Simulation summary

formula & symmetry & theory & lowest optical phonon at the zone centre (negative if imaginary) [cm⁻¹] \\
\hline
AsCd$_2$Cl & P3m1 & DFT (PBE) & 28.78 \\
Cd3SSeTe & Imm2 & PET-OMAD-S (machine-learned potential) & 33.24 \\
AsPTa & C2/m & MACE-MPA-0 (machine-learned potential) & 100.1 \\
CN$_2$Ta$_2$W & Amm2 & DFT (PBEsol) & 184.8 \\
Si3Ge2Sn & Imm2 & DFT (PBEsol) & 69.15 \\
Ga$_2$SeTe & P$\bar{3}$m1 & PBE+D3(BJ) & 19.40 \\
Cl$_2$HfP$_2$Zr & Pm & PET-OMat-S+D3(BJ) (machine-learned potential) & 89.96 \\
Au5CuSn6 & C2/m & MACE-MPA-0 (machine-learned potential) & 28.04 \\
CuSn$_4$ intermetallic & Ccce & MACE-MPA-0 (machine-learned potential) & 23.95 \\
S$_2$Se$_4$Sn$_3$ & C2/m & PET-OMat-S+D3(BJ) (machine-learned potential) & 55.67 \\
L10 PdNi & P4/mmm & EAM (force field) & 167.2 \\
zirconium titanium silicide (ZrTiSi$_2$) & P2$_1$/m & PET-MAD-S 1.6 (machine-learned potential) & 155.4 \\